When the (100) Ga$_{3}$AlP$_{3}$As surface (space group Pmm2) (9.7 Å slab) is calculated with LDA, the calculated minimum direct band gap is 1.317 eV.
We ran r2SCAN+D4 on an Ag$_\text{i}^{0}$ center in BaSr$_{2}$Ag$_{6}$ (space group P6/mmm) (27-atom supercell, elemental reference states) (remark: doubtful: it includes the strain energy of another functional's geometry) and found that its ΔE$_{f}$ is 0.56 eV.
When the (010) RbNa$_{5}$As$_{2}$ surface (space group Immm) (13.4 Å slab) is calculated with r²SCAN, the electron affinity is 2.21 eV.
When a V$_\text{Na}^{0}$ center (site 2 of 2) in Na$_{2}$ScAgCl$_{6}$ (space group R3) (calculated in a cell of 30 atoms) is calculated with PBEsol, the calculated width of the largest electronic gap close to E$_{F}$ is 2.919 eV and the calculated gap between the highest occupied and lowest unoccupied levels is 0.000 eV.
When the (001) LaRhGe surface (space group C2/m) (10.4 Å slab) is calculated with r²SCAN, the work function φ is 2.51 eV.
When Ta$_{5}$V$_{4}$Mo (space group Cm) is calculated with TM, the DOS within ~0.4 eV of E$_{F}$ is 1.381 states/eV per atom.
We ran MS1 on a Mg$_\text{Ti}$ center in HfGa2-type TiAl$_{2}$ (with 25% magnesium) and found that its DOS within ~0.4 eV of E$_{F}$ is 0.398 states/eV per atom.
When HfTiF$_{6}$ (space group Fm$\bar{3}$m) is calculated with LDA, the DOS within ~0.4 eV of E$_{F}$ is 0.457 states/eV per atom, the degree of spin polarisation around E$_{F}$ is 82.23 % and the largest on-site spin moment is 1.520 Bohr magnetons.